Calculated properties

r2SCAN gives a Zn atom (bonded to 4 O; 3.25 Å from the defect) at an O vacancy holding two H (charge 0; as two H on metals; the missing O was bonded to 3 In and 1 Ga; nearest metals Ga at 1.9 Å, In at 2.3 Å, In at 2.4 Å, In at 2.8 Å and In at 3.6 Å) in low-density a-InGaZnO₄ (ρ = 5.53 g/cm³) (remark: not checked against measurements; a learned potential made the glass; includes a lasting rearrangement of the glass; with the core hole its sign may differ) an initial-state contribution to the Zn 1s binding energy shift from the average over Zn atoms in the defect-free film of -0.07 eV and an initial-state contribution to the Zn 1s binding energy shift, referenced to the same atom with no defect present of -0.61 eV.